Si$_{3}$GeN$_{4}$O$_{2}$ [P1, No. 1]
functional: PBE+D3(BJ)
remark: doubtful: it includes the strain energy of another functional's geometry
enthalpy of mixing ΔH$_{mix}$ from the Cmc21 end members Ge$_{2}$N$_{2}$O and Si$_{2}$N$_{2}$O: 2.750 meV atom⁻¹